Calculated properties

Cs₂Ge₂Se₅ (space group P2₁/c) by HSE06 → CBM effective mass 0.44 m0
VS₂H (space group R3m), +3% uniaxial strain along [1-100], other dimensions held by r2SCAN+D3(BJ) → hole effective mass (harmonic mean over directions) 2.125 m0, elastic strain energy 7.910 meV/atom, longitudinal stress in uniaxial tension (+) or compression (−) 6.217 GPa
CaCu₂O₃ (space group Cmmm) by PBEsol+DMFT → calculated band gap 1.08 eV
LaMoN3 (space group P21/m), +2% biaxial strain in the (001) plane by CHGNet 0.3.0 (machine-learned potential) → volume per atom 17.1 Å³ per atom
SrMnZnAs (space group P4/nmm) by HSE06 → calculated band gap 0.00 eV
AgCuZn₄ (space group C2/m) by PBEsol → wavenumber of the lowest-lying optical phonon at the Brillouin zone centre (negative if imaginary) 86.05 cm⁻¹
YGaO₃ (space group P4mm) by MS2 (remark: doubtful) → hole effective mass (harmonic mean over directions) 0.948 m0
MgZrCoIn (space group F-43m), on the lattice of MgZrIrIn by r2SCAN → elastic stiffness coefficient c44 53.46 GPa, hole effective mass (harmonic mean over directions) 1.062 m0, Hill shear modulus 39.69 GPa, VRH-averaged elastic modulus E 1.32 GPa, VRH Poisson's ratio -0.983
V₂Ni (space group I4/mcm) by r2SCAN → density 7.061 g/cm^3, avg. NN distance rNN 2.404 Å, a-axis lattice constant 5.737 Å, unit cell dimension c 4.590 Å, average distance from the V site to its 15 nearest neighbors 2.783 Å
BaAgPO4 (space group P-42c) by vdW-DF-C09 → volume per atom 19.3 Å³ per atom
InGa₂Se₄ (space group P-42m) by MS2 → calculated band gap 0.00 eV
Sc₃UCo₆Ge₂ (space group P3m1) by HISS → calculated band gap 0.00 eV